DFT results

Y4PtAu3 in Pmm2 was studied in DFT (r2SCAN), where its formation energy equals -1.1 eV/atom. Mo15Se19 (molybdenum selenide) in P6_3/m, No. 176 was studied in DFT (r2SCAN), where its nearest neighbours (Mo–Se) equals 2.53 Å. Ag2SbAsSe4 in Imma, No. 74 was studied in DFT (r2SCAN) (remark: metallic, and in good metals electrons carry most of the heat), where its bulk over shear modulus equals 2.82, its longitudinal sound speed equals 3.84 km/s, its transverse sound speed equals 1.89 km/s, its mean sound speed equals 2.12 km/s, its Debye temperature equals 223 K and its minimum lattice thermal conductivity equals 0.53 W/(m K). Ba6Ag5Ge (barium silver germanide) in Immm, No. 71 was studied in DFT (r2SCAN), where its shear modulus equals 12.8 GPa, its Young's modulus equals 33.1 GPa, its Poisson ratio equals 0.29, its density equals 5.87 g/cm³, its hydrostatic bulk modulus equals 26.5 GPa and its universal anisotropy index equals 0.11. Within r2SCAN+rVV10, Cd2MgSe2S in Cmc2_1, No. 36 is found to have an electron mass (along c) of 0.18 m_e, an electron mass (along a) of 0.18 m_e and an electron mass (along b) of 0.19 m_e. Ni3GeP in Cm, No. 8 was studied in DFT (r2SCAN), where its nearest neighbours (Ni–P) equals 2.23 Å and its nearest neighbours (Ni–Ge) equals 2.35 Å. Within DFT (r2SCAN), TaFeIrAl in F-43m is found to have a colour CIELAB (L*) of 74, a colour CIELAB (a*) of 0.00, a colour CIELAB (b*) of -1 and a colour CIELAB (C*) of 1. Within DFT (r2SCAN), Ga2Sc6CO in Fm-3m, No. 225 is found to have a formation energy of -1.2 eV/atom.